Simulation summary

Compound  Space group  Method  Result
TiNdGe  P4/nmm  DFT (r2SCAN)  mean interband ε2 from 800 to 2500 nm 17
YHBr3  P2/c  r²SCAN+SOC  valence spin splitting 0.00 meV; valence spin splitting coefficient α 0.00 eV Å; conduction spin splitting 0.00 meV; conduction spin splitting coefficient α 0.00 eV Å
HgTlLiF4  P21/m  r²SCAN+rVV10  energy above hull 62 meV/atom; cohesive energy 3.31 eV/atom; density 7.63 g/cm³; formation energy with spin-orbit coupling -2.090 eV/atom
GaLuO3  P63cm  DFT (r2SCAN)  field gradient Vzz (Ga) -10.8 ×10²¹ V/m²; field gradient's asymmetry (Ga) 0.04; quadrupole coupling size (Ga) 44.5 MHz; highest NQR line (Ga) 22.3 MHz
Cu2In2Sn  C2/c  DFT (r2SCAN)  elastic constant (C44) 32.5 GPa; elastic constant (C55) 40.5 GPa; elastic constant (C66) 30.2 GPa; elastic constant (C15) 14.5 GPa; elastic constant (C25) 0.7 GPa; elastic constant (C35) 10.0 GPa
Zn7MgBa2  P-4m2  DFT (r2SCAN)  interband ε2 (0.5 eV) 70; interband ε2 (0.75 eV) 39; interband ε2 (1 eV) 34; interband ε2 (1.25 eV) 22; interband ε2 (1.5 eV) 19; interband ε2 (2 eV) 13
Zn3TiSc2  P4/mmm  DFT (r2SCAN)  electrons per atom (filled shells, Sc 3d) 2.2; band centre from the Fermi level (filled shells, Sc 3d) -1.59 eV; electrons per atom (filled shells, Ti 3d) 3.2; band centre from the Fermi level (filled shells, Ti 3d) -1.33 eV; electrons per atom (filled shells, Zn 3d) 9.9; band centre from the Fermi level (filled shells, Zn 3d) -7.26 eV
CuAuS4  P2/c  DFT (r2SCAN)  bulk modulus 54 GPa
FeLiRb2H6  P-3m1  hybrid DFT (HSE06)  computed band gap 3.51 eV
C14H12ClIN2O3  P-1  r²SCAN+rVV10 shifted to the HSE06 gap  refractive index at 589 nm (at 43° from a) 1.57; refractive index at 589 nm (at 46° from c) 2.00; refractive index at 589 nm (at 34° from b) 2.03
Cu2RhSc3  P-3m1  DFT (r2SCAN)  nearest neighbours (Sc–Cu) 2.78 Å; nearest neighbours (Sc–Rh) 2.78 Å
GaInCa2  P4/mmm  DFT (r2SCAN)  nearest neighbours (Ca–Ga) 3.25 Å; nearest neighbours (Ca–In) 3.25 Å
FeBaP2O7  P21/c  r²SCAN+U  gap slope with pressure -7.8 meV/GPa; computed gap slope with log volume 0.49 eV; computed least direct gap slope with log volume 0.58 eV; log moment slope with log volume 0.00; hydrostatic bulk modulus 63.1 GPa
Bi2Sr5OS  P4/mmm  r²SCAN+rVV10  electrons per atom (filled shells, Bi 6s) 1.8; band centre from the valence band top (filled shells, Bi 6s) -9.88 eV; electrons per atom (filled shells, Bi 6p) 5.0; band centre from the valence band top (filled shells, Bi 6p) -1.31 eV; electrons per atom (filled shells, O 2p) 5.4; band centre from the valence band top (filled shells, O 2p) -3.29 eV
Sr4CeHfO8  P2/m  DFT (r2SCAN)  electrons per atom (filled shells, Ce 5d) 1.5; band centre from the valence band top (filled shells, Ce 5d) -2.02 eV; electrons per atom (filled shells, Ce 4f) 0.9; band centre from the valence band top (filled shells, Ce 4f) -0.74 eV; electrons per atom (filled shells, Hf 5d) 1.7; band centre from the valence band top (filled shells, Hf 5d) -2.46 eV
GaHf4C2P  P-6m2  DFT (r2SCAN)  interband ε2 (0.5 eV) 13; interband ε2 (0.75 eV) 17; interband ε2 (1 eV) 15; interband ε2 (1.25 eV) 18; interband ε2 (1.5 eV) 22; interband ε2 (2 eV) 13
V5Te8  C2/m  r²SCAN+rVV10  elastic constant (C46) -7.4 GPa
Mg3Fe4Mo6O24  P-1  r²SCAN+U  energy of formation -2.05 eV/atom
SrNpO2(SeO3)2  P-1  DFT (r2SCAN)  sizes of spin moments (with spin-orbit coupling, Np) 0.73 μB
SnCo2La2C  Immm  DFT (r2SCAN)  net moment 0.00 μB/atom
Al2GaAg3  Pmmn  DFT (r2SCAN)  states at the Fermi level per eV per atom of its element (Ag 4d) 0.050; states at the Fermi level per eV per atom of its element (Ga 4s) 0.11; states at the Fermi level per eV per atom of its element (Ga 4p) 0.27; states at the Fermi level per eV per atom of its element (Al 3p) 0.26
Na2SrI2Br2  C2/m  r²SCAN+rVV10  hole mass (along a) 0.56 m_e; hole mass (along b) 3.8 m_e; hole mass (normal to the ab plane) 13 m_e
MgGeS3O12  R3c  DFT (r2SCAN)  electrons per atom (filled shells, Ge 4s) 0.6; band centre from the valence band top (filled shells, Ge 4s) -10.61 eV; electrons per atom (filled shells, Ge 4p) 1.1; band centre from the valence band top (filled shells, Ge 4p) -7.74 eV; electrons per atom (filled shells, S 3p) 1.2; band centre from the valence band top (filled shells, S 3p) -6.32 eV
HfSc2MgS6  R3  DFT (r2SCAN)  gap slope with pressure -18.3 meV/GPa; computed gap slope with log volume 1.54 eV; computed least direct gap slope with log volume 1.15 eV; hydrostatic bulk modulus 84.1 GPa
Zn4MgBa2Si3  P-4m2  DFT (r2SCAN)  colour CIELAB (L*) 77; colour CIELAB (a*) -1; colour CIELAB (b*) -1; colour CIELAB (C*) 1
Fr2GaCl5  I4mm  r²SCAN+rVV10  electrons per atom (filled shells, Ga 4s) 0.9; band centre from the valence band top (filled shells, Ga 4s) -7.11 eV; electrons per atom (filled shells, Ga 4p) 1.5; electrons per atom (filled shells, Cl 3p) 5.5; band centre from the valence band top (filled shells, Cl 3p) -1.26 eV
Ag3F4  I4/mmm  hybrid DFT (HSE06)  sizes of the largest moments within atomic spheres (Ag) 0.26 μB; sizes of the largest moments within atomic spheres (F) 0.14 μB
Pd5ScP  P4/mmm  DFT (r2SCAN)  mean Bader basin volume (Sc) 9.8 Å³; mean Bader basin volume (Pd) 17.0 Å³; mean Bader basin volume (P) 12.7 Å³
W2B  I4/mcm  DFT (r2SCAN)  reflectance (450 nm) 51 %; reflectance (550 nm) 49 %; reflectance (633 nm) 49 %; reflectance (650 nm) 50 %
Bi2Sc2K2S  I4/mmm  r²SCAN+rVV10  electrons per atom (filled shells, K 3p) 6.0; band centre from the Fermi level (filled shells, K 3p) -14.88 eV; electrons per atom (filled shells, Sc 3d) 1.7; band centre from the Fermi level (filled shells, Sc 3d) -2.57 eV; electrons per atom (filled shells, Bi 6s) 1.8; band centre from the Fermi level (filled shells, Bi 6s) -10.28 eV
PuPa4O10  R-3m  DFT (r2SCAN)  states at the Fermi level per eV per atom of its element (Pa 6d) 0.051; states at the Fermi level per eV per atom of its element (Pa 5f) 1.41; states at the Fermi level per eV per atom of its element (Pu 6d) 0.034; states at the Fermi level per eV per atom of its element (Pu 5f) 0.34; states at the Fermi level per eV per atom of its element (O 2p) 0.017
Sc3Se4  Cmmm  DFT (r2SCAN)  states at the Fermi level 0.29 per eV per atom